| Crystal | Space group | measured | Method | Cohesive energy of the solid [eV/atom] |
|---|---|---|---|---|
| Cu₂Cs₂SSe | Amm2, No. 38 | - | AFQMC | 3.270 |
| Bi₂S₂BrCl | Pmm2, No. 25 | - | AFQMC | 2.967 |
| GaAlO₂ | Cc, No. 9 | - | AFQMC | 5.254 |
| SeS₂ | P1, No. 1 | - | AFQMC | 2.822 |
| SrZnBiH | P3m1 | - | AFQMC | 2.583 |
| Li₃PO₄ | I4̄2m, No. 121 | - | AFQMC | 5.042 |
| SnSe₂ | I4̄2d, No. 122 | SnSe2 (P-3m1): cohesive energy = 3.03 eV per atom (heats of formation) | AFQMC | 3.256 |
| PbB2SeS3 | C2 | - | AFQMC | 4.357 |
| alpha-GaAgO₂ | R3̄m, No. 166 | - | AFQMC | 4.255 |
| Li6PO5Cl | F-43m | - | AFQMC | 4.600 |
| MgSr₂B₂O₆ | C2/m, No. 12 | - | AFQMC | 6.136 |
| LiBO2 | I-42d | - | AFQMC | 5.922 |